DFT results

Al(C2H5)Cl2 adsorbed on Al-terminated θ-CuAl2(001) by rev-vdW-DF2 => change in zero-point vibrational energy (ZPVE) upon adsorption 0.01 eV, Δφ on adsorption at 1.46 nm² per adsorbate 0.08 eV, highest harmonic vibrational frequency of the adsorbate 2978 1/cm